DFT results

- amorphous InGaO_x (In/Ga = 1/2), O atom (neighbours Ga at 1.94 Å (which has 6 O), Ga at 1.98 Å (5 O), Ga at 2.12 Å (4 O), In at 2.20 Å (6 O); 3.1 Å from the defect) at an O vacancy (charge +1; the missing O was bonded to 2 In and 1 Ga; nearest metals Ga at 1.9 Å, In at 2.7 Å, Ga at 3.0 Å, Ga at 3.2 Å and In at 3.2 Å): LAK on r2SCAN geometries (remark: a learned potential made the glass; it may ionize in a larger cell; this form is never the stable one in HSE06) spin-up minus spin-down s-electron count in the atomic PAW sphere 0.007 electrons, on-site p spin magnetisation within the PAW radius 0.056 electrons
- amorphous multicomponent oxide with In, Ga and Zn cations in a mole ratio of 5:1:6, O atom (neighbours Zn at 1.99 Å (which has 4 O), In at 2.22 Å (6 O), In at 2.22 Å (3 O), In at 2.27 Å (5 O); 3.18 Å from the defect) at an O vacancy (charge +1; the missing O was bonded to 1 In and 3 Zn; nearest metals In at 2.0 Å, Zn at 2.4 Å, Zn at 2.5 Å, Zn at 2.7 Å and Zn at 3.7 Å): HSE06 on r2SCAN geometries (remark: a learned potential made the glass; this form is never the stable one in HSE06) spin-up minus spin-down s-electron count in the atomic PAW sphere 0.005 electrons, on-site p spin magnetisation within the PAW radius 0.052 electrons
- amorphous In-Ga-Zn oxide (In:Ga:Zn = 1:3:6), Zn atom (neighbours O at 1.92, 1.93, 2.13 and 2.18 Å; nearest metal Zn at 2.86 Å; 2.14 Å from the defect) at an O vacancy (charge +1; the missing O was bonded to 1 Ga and 3 Zn; nearest metals Ga at 1.8 Å, Zn at 1.9 Å, Zn at 2.1 Å, Zn at 2.6 Å and Ga at 3.1 Å): LAK on r2SCAN geometries (remark: a learned potential made the glass; this form is never the stable one in HSE06) spin-up minus spin-down s-electron count in the atomic PAW sphere 0.006 electrons, on-site p spin magnetisation within the PAW radius 0.004 electrons, spin-up minus spin-down d occupation in the atom's PAW sphere 0.005 electrons
- amorphous InGaO_x (In/Ga = 1/1), Ga atom (neighbours O at 1.81, 1.83 and 1.90 Å; nearest metal Ga at 2.88 Å; 1.77 Å from the defect) with the most spin in its sphere at an O vacancy (charge +1; the missing O was bonded to 1 In and 2 Ga; nearest metals Ga at 1.8 Å, Ga at 1.9 Å, In at 2.3 Å, In at 3.5 Å and Ga at 3.6 Å): LAK on r2SCAN geometries (remark: a learned potential made the glass; this form is never the stable one in HSE06) spin-up minus spin-down s-electron count in the atomic PAW sphere 0.056 electrons, on-site p spin magnetisation within the PAW radius 0.078 electrons, spin-up minus spin-down d occupation in the atom's PAW sphere 0.012 electrons
- amorphous Ga-Zn oxide (Ga:Zn = 1:2), Zn atom (neighbours O at 1.88, 1.94, 1.97 and 2.01 Å; nearest metal Ga at 2.98 Å; 5.96 Å from the defect) at an O vacancy holding one H (charge 0; as H on metal; the missing O was bonded to 4 Zn; nearest metals Zn at 1.7 Å, Zn at 2.0 Å, Zn at 2.3 Å, Zn at 2.7 Å and Zn at 3.2 Å): HSE06 on r2SCAN geometries (remark: a learned potential made the glass; it may ionize in a larger cell; this form is never the stable one in HSE06) spin-up minus spin-down s-electron count in the atomic PAW sphere 0.003 electrons, on-site p spin magnetisation within the PAW radius 0.004 electrons, spin-up minus spin-down d occupation in the atom's PAW sphere 0.001 electrons
- amorphous multicomponent oxide with In, Ga and Zn cations in a mole ratio of 2:1:1, O atom (neighbours Ga at 1.88 Å (which has 5 O), Zn at 2.06 Å (4 O), Zn at 2.07 Å (4 O), In at 2.21 Å (6 O); H at 2.21 Å; 2.21 Å from the defect) at interstitial H (charge 0; as H on metal; nearest metals Zn at 1.8 Å, Zn at 1.9 Å, In at 2.0 Å, Zn at 2.4 Å and Ga at 3.2 Å): LAK on r2SCAN geometries (remark: a learned potential made the glass; this form is never the stable one in HSE06) spin-up minus spin-down s-electron count in the atomic PAW sphere 0.006 electrons, on-site p spin magnetisation within the PAW radius 0.099 electrons
- InGaZnO4 in the amorphous phase, Ga atom (neighbours O at 1.81, 1.84 and 1.96 Å; nearest metal Ga at 2.98 Å; 1.98 Å from the defect) with the most spin in its sphere at an O vacancy (charge +1; the missing O was bonded to 1 In, 2 Ga and 1 Zn; nearest metals Ga at 2.0 Å, In at 2.4 Å, Ga at 2.5 Å, Ga at 2.8 Å and Zn at 2.9 Å): LAK on r2SCAN geometries (remark: a learned potential made the glass; it may ionize in a larger cell; this form is never the stable one in HSE06) spin-up minus spin-down s-electron count in the atomic PAW sphere 0.122 electrons, on-site p spin magnetisation within the PAW radius 0.100 electrons, spin-up minus spin-down d occupation in the atom's PAW sphere 0.002 electrons
- amorphous In-Ga-Zn oxide (In:Ga:Zn = 3:1:2), In atom (neighbours O at 2.05, 2.10, 2.11, 2.19 and 2.21 Å; nearest metal Zn at 2.98 Å; 5.01 Å from the defect) at an O vacancy holding one H (charge 0; as H on metal; the missing O was bonded to 3 In and 1 Ga; nearest metals In at 2.0 Å, Ga at 2.1 Å, In at 2.2 Å, In at 2.3 Å and Zn at 3.2 Å): LAK on r2SCAN geometries (remark: a learned potential made the glass; it may ionize in a larger cell; this form is never the stable one in HSE06) spin-up minus spin-down s-electron count in the atomic PAW sphere 0.002 electrons, on-site p spin magnetisation within the PAW radius 0.002 electrons, spin-up minus spin-down d occupation in the atom's PAW sphere 0.000 electrons
- amorphous In-Ga oxide (In:Ga = 3:1), O atom (neighbours In at 2.03 Å (which has 4 O), In at 2.07 Å (5 O), In at 2.20 Å (6 O); 2.48 Å from the defect) at an O vacancy (charge +1; the missing O was bonded to 2 In and 1 Ga; nearest metals Ga at 1.8 Å, In at 2.1 Å, In at 2.7 Å, In at 2.9 Å and In at 3.7 Å): LAK on r2SCAN geometries (remark: a learned potential made the glass; this form is never the stable one in HSE06) spin-up minus spin-down s-electron count in the atomic PAW sphere 0.003 electrons, on-site p spin magnetisation within the PAW radius 0.049 electrons
- amorphous In-Ga-Zn oxide (In:Ga:Zn = 1:1:4), O atom (neighbours Ga at 1.85 Å (which has 3 O), Ga at 1.85 Å (4 O), Zn at 1.99 Å (4 O); 3.13 Å from the defect) at an O vacancy (charge +1; the missing O was bonded to 1 Ga and 2 Zn; nearest metals Ga at 1.8 Å, Zn at 2.0 Å, Zn at 2.3 Å, Zn at 3.1 Å and Zn at 3.1 Å): LAK on r2SCAN geometries (remark: a learned potential made the glass; this form is never the stable one in HSE06) spin-up minus spin-down s-electron count in the atomic PAW sphere 0.005 electrons, on-site p spin magnetisation within the PAW radius 0.053 electrons
- Ga2O3 in the amorphous phase, Ga atom (neighbours O at 1.89, 1.90, 1.91, 1.95 and 1.99 Å; nearest metal Ga at 2.85 Å; 4.05 Å from the defect) at an O vacancy (charge +1; the missing O was bonded to 3 Ga; nearest metals Ga at 1.7 Å, Ga at 1.7 Å, Ga at 2.5 Å, Ga at 3.1 Å and Ga at 3.1 Å): r²SCAN (remark: a learned potential made the glass; this form is never the stable one in HSE06) spin-up minus spin-down s-electron count in the atomic PAW sphere 0.003 electrons, on-site p spin magnetisation within the PAW radius 0.002 electrons, spin-up minus spin-down d occupation in the atom's PAW sphere 0.001 electrons
- amorphous InZnO_x (In/Zn = 1/1), Zn atom (neighbours O at 1.97, 1.99, 2.13 and 2.17 Å; H at 1.76 Å; nearest metal Zn at 2.92 Å; 1.76 Å from the defect) at interstitial H (charge 0; as H on metal; nearest metals Zn at 1.7 Å, Zn at 1.8 Å, In at 3.0 Å, In at 3.1 Å and Zn at 3.2 Å): r²SCAN (remark: a learned potential made the glass; the structure isn't a minimum in HSE06; this form is never the stable one in HSE06) spin-up minus spin-down s-electron count in the atomic PAW sphere -0.005 electrons, on-site p spin magnetisation within the PAW radius 0.025 electrons, spin-up minus spin-down d occupation in the atom's PAW sphere 0.051 electrons
- amorphous InZnO_x (In/Zn = 1/5), Zn atom (neighbours O at 1.92, 1.93, 1.96 and 1.97 Å; nearest metal Zn at 2.79 Å; 3.03 Å from the defect) at interstitial H (charge 0; as H on metal; nearest metals Zn at 1.7 Å, Zn at 1.8 Å, Zn at 2.1 Å, Zn at 3.0 Å and Zn at 3.1 Å): r²SCAN (remark: a learned potential made the glass; the structure isn't a minimum in HSE06; this form is never the stable one in HSE06) spin-up minus spin-down s-electron count in the atomic PAW sphere -0.002 electrons, on-site p spin magnetisation within the PAW radius -0.003 electrons, spin-up minus spin-down d occupation in the atom's PAW sphere 0.012 electrons
- amorphous multicomponent oxide with In, Ga and Zn cations in a mole ratio of 1:2:1, In atom (neighbours O at 2.08, 2.08, 2.09, 2.16 and 2.27 Å; nearest metal Zn at 2.96 Å; 4.05 Å from the defect) at interstitial H (charge 0; as H on metal; nearest metals Zn at 1.8 Å, Ga at 2.5 Å, Ga at 2.9 Å, Ga at 3.0 Å and Ga at 3.1 Å): LAK on r2SCAN geometries (remark: a learned potential made the glass; this form is never the stable one in HSE06) spin-up minus spin-down s-electron count in the atomic PAW sphere -0.001 electrons, on-site p spin magnetisation within the PAW radius -0.001 electrons, spin-up minus spin-down d occupation in the atom's PAW sphere 0.000 electrons
- amorphous InZnO_x (In/Zn = 1/3), In atom (neighbours O at 2.09, 2.13, 2.14, 2.16 and 2.22 Å; nearest metal Zn at 2.96 Å; 4.01 Å from the defect) at interstitial H (charge 0; as H on metal; nearest metals Zn at 1.7 Å, Zn at 2.0 Å, Zn at 2.2 Å, Zn at 2.7 Å and Zn at 2.8 Å): HSE06 on r2SCAN geometries (remark: a learned potential made the glass; the structure isn't a minimum in HSE06; this form is never the stable one in HSE06) spin-up minus spin-down s-electron count in the atomic PAW sphere -0.002 electrons, on-site p spin magnetisation within the PAW radius 0.000 electrons, spin-up minus spin-down d occupation in the atom's PAW sphere 0.002 electrons
- amorphous GaZnO_x (Ga/Zn = 1/1), O atom (neighbours Ga at 1.81 Å (which has 4 O), Ga at 1.84 Å (3 O), Zn at 2.03 Å (5 O); 3.06 Å from the defect) at an O vacancy holding one H (charge 0; as H on metal; the missing O was bonded to 2 Ga and 1 Zn; nearest metals Ga at 1.8 Å, Ga at 2.0 Å, Zn at 2.4 Å, Ga at 3.6 Å and Ga at 3.7 Å): r²SCAN (remark: a learned potential made the glass; this form is never the stable one in HSE06) spin-up minus spin-down s-electron count in the atomic PAW sphere 0.005 electrons, on-site p spin magnetisation within the PAW radius 0.056 electrons